Computed values

When Rh2Si on GaAs (110) is calculated with r2SCAN with HSE06 band edges (remark: this method failed a lab check: a barrier's change between two contacts on one III–V crystal; this method failed a lab check: a barrier's change between two nitrides or other such compounds on Si or Ge), the n-SBH is 0.381 eV and the p-SBH is 0.845 eV.

We ran r2SCAN+rVV10 with HSE06 band edges on rutile RuO2 (101)/trigonal Nd2O2Se (0001) (remark: this method failed a lab check: a barrier's change between two metals on one substrate; 4f levels left out) and found that its n-SBH is 2.29 eV and its p-SBH is 0.690 eV.